First-principles data

## Ti2Pt2AlSb(101) [I-42d, #122], outermost layer Pt, subsurface TiSb, from the bulk band edges
HSE06 hybrid DFT results
E_vac − E_VBM: 4.78 eV